Computed values

compound	space group	case	theory	remark	result
rutile NiF2	P4_2/mnm	+0.8% (001) biaxial strain	r2SCAN	-	magnetic moment per atom 0.00 μB/atom
HfZrO4	P-4m2	-	PBEsol	-	average volume per atom 10.9 Å³ per atom
CuPt-ordered GaAlAs2	-	-	PBE	without LO-TO splitting	highest Γ-point phonon frequency 349 cm⁻¹
Na2TaNbO6	R3	+2% (0001) biaxial strain	HSE06@PBE	-	calculated band gap 6.12 eV
SnSiGe2	P31m	-	PBEsol	-	ΔE_f 0.09 eV per atom
La3Ni2B2N3	I4/mmm	+2.4% biaxial strain in the (001) plane, other dimensions held	rSCAN	-	DOS within ~0.2 eV of E_F 0.342 states/eV per atom
TiMo	Cmmm	sheared by +3.38% between the [100] and [010] axes	PET-OMAD-S (machine-learned potential)	without LO-TO splitting	highest Γ-point phonon frequency 237 cm⁻¹
HfSiO4	P-42_1m	external pressure of 10 GPa	r2SCAN	-	electron band mass 1.62 mₑ
Ag6GeMoS8	Pm	-	PBEsol	-	ΔE_f -0.25 eV per atom
berndtite (SnS2)	P-3m1	-1% (0001) biaxial strain	vdW-DF-cx	-	average volume per atom 22.5 Å³ per atom
Bi2Te3	R-3m	-0.75% (0001) biaxial strain	PBE+D3(BJ)	-	out-of-plane strain normal to (0001) 0.843 %
KNbH3	Pm-3m	biaxially strained by +2% in the (111) plane, cell otherwise fixed	PBE	without LO-TO splitting	highest Γ-point phonon frequency 1196 cm⁻¹
cubic diamond (C)	-	+1.5% (111) biaxial strain	PET-OMat-S+D3(BJ) (machine-learned potential)	-	strain energy 9.340 meV per atom; average in-plane normal stress (+ tensile, − compressive) 17.22 GPa
ThReB4	Cmmm	+1% (001) biaxial strain	r2SCAN	-	average volume per atom 11.3 Å³ per atom
CdHgS2	Cm	-	PBEsol	doubtful: the gap is so narrow that the bands may be inverted	electron band mass 0.04 mₑ
In2Ga2AsSb3	Cm	-	PET-OMat-S+D3(BJ) (machine-learned potential)	-	θ_D from elastic constants 221.6 K
ScAlN2	P3m1	-1.2% [11-20] uniaxial strain	PBEsol	-	strain energy 0.975 meV per atom; uniaxial stress (tension positive) -2.104 GPa
MgAl2ZrO6	P4/mmm	-	HSE06@PBE	-	calculated band gap 3.87 eV
rock-salt RbBr	Fm-3m	-3% uniaxial strain along [001], other dimensions held	r²SCAN+D3(BJ)	-	electron band mass 0.38 mₑ
AgAl5Cu	P-6m2	-	SevenNet-0 (machine-learned potential)	-	elastic stiffness coefficient c44 21.76 GPa; Poisson's ratio from the Hill-averaged bulk and shear moduli 0.389; polycrystalline longitudinal elastic wave velocity v_l 5.058 km/s; shear sound speed (polycrystalline) 2.158 km/s; θ_D from elastic constants 288.4 K
LiSbO2	Pmma	+1% biaxial strain in the (001) plane	PBE	-	average volume per atom 14.4 Å³ per atom
rock-salt VH	Fm-3m	-	r2SCAN	-	ΔE_f -0.19 eV per atom
SrNb2C2	P2/m	-	r2SCAN	-	shortest center-to-vertex distance in the Sr coordination polyhedron 2.902 angstrom; longest Sr bond length in the first coordination shell 3.728 angstrom
Zr2Br3Cl5	P1	-2% (001) biaxial strain	LDA	-	strain energy 2.457 meV per atom; average in-plane normal stress (+ tensile, − compressive) -0.772 GPa